Computed values

PET-OMat-S (machine-learned potential) predicts that Ru2PtNi (P4/mmm) (+2.4% uniaxial strain along [100]) has an energy relative to the unstrained cell of 6.102 meV/atom and a uniaxial stress, positive in tension of 5.988 GPa.

PET-OMat-S (machine-learned potential) gives HfZr5N6 (P-6m2, No. 187) ((10-10) biaxial strain, ε = +2%) an energy relative to the unstrained cell of 14.07 meV/atom and a mean in-plane stress, positive in tension of 9.110 GPa.

rigid-ion Morse (force field) gives TiSiO4 (Cmmm) (+1.6% biaxial strain in the (001) plane) an energy relative to the unstrained cell of 6.204 meV/atom and a mean in-plane stress, positive in tension of 6.354 GPa.

PET-MAD-S 1.6 (machine-learned potential) predicts that Cs2LiSbBr6 (Amm2, No. 38) (+0.75% shear deformation between [001] and [100]) has an energy relative to the unstrained cell of -0.019 meV/atom and a shear stress of 0.042 GPa.

GFN1-xTB (tight binding) gives WS2 (P6_3/mmc, No. 194) (+3.6% biaxial strain in (0001), no Poisson relaxation) an energy relative to the unstrained cell of 31.45 meV/atom and a mean in-plane stress, positive in tension of 7.656 GPa.

DFT (PBE) predicts that Sc2InAlN4 (P2/m) (-1% biaxial strain in the (010) plane) has an energy relative to the unstrained cell of 3.330 meV/atom and a mean in-plane stress, positive in tension of -4.602 GPa.

DFT (PBE) gives ordered GaAs0.5Sb0.5 (Pmm2, No. 25) ((100) biaxial strain, ε = -2.4%) an energy relative to the unstrained cell of 11.69 meV/atom and a mean in-plane stress, positive in tension of -2.843 GPa.

PET-OMAD-S (machine-learned potential) predicts that Pb2HfNbO6 (P4/mmm, No. 123) (+2.4% biaxial strain in (110), no Poisson relaxation) has an energy relative to the unstrained cell of 19.05 meV/atom and a mean in-plane stress, positive in tension of 8.854 GPa.

PET-MAD-S 1.6 (machine-learned potential) predicts that zinc-blende ZnSe (F-43m) (-1.5% biaxial strain in the (001) plane) has an energy relative to the unstrained cell of 2.611 meV/atom and a mean in-plane stress, positive in tension of -1.260 GPa.

SevenNet-l3i5 (machine-learned potential) gives MnFe6Pt2Pd (P4mm) (+1% uniaxial strain along [001]) (remark: doubtful: it relaxed to a cell whose proportions differ from the given one's by over 8%) an energy relative to the unstrained cell of 0.280 meV/atom and a uniaxial stress, positive in tension of 0.623 GPa.

DFT (PBEsol) gives RbPb2PBr2 (P-6m2, No. 187) ((0001) biaxial strain, ε = +1%) an energy relative to the unstrained cell of 0.884 meV/atom and a mean in-plane stress, positive in tension of 0.489 GPa.

MACE-MPA-0 (machine-learned potential) predicts that Ti2CSi (R-3m, No. 166) ((10-10) biaxial strain, ε = +1.5%) has an energy relative to the unstrained cell of 4.543 meV/atom and a mean in-plane stress, positive in tension of 3.678 GPa.